PBEsol on HSE06 geometries predicts that the point defect Sc_i in diamond cubic Si (charge 0, spin 3/2, about Td symmetry, nucleus: Si with 4 Si at 2.35 to 2.36 Å, 5.96 Å from the atom with the most spin, mean of 12 alike) (remark: the ground state is unsure; sensitive to the k-mesh) has a Voronoi spin population of the atom of 0.011 electrons.